* Mo2TiSe6 (space group C2/m), on the lattice of Zr2TiSe6: rev-vdW-DF2 electronic density of states near the Fermi level (within about 0.2 eV) 0.492 states/eV per atom
* rhombohedral BiZr2NaTe2 (space group No. 166): AM05+SOC electronic density of states near the Fermi level (within about 0.2 eV) 0.425 states/eV per atom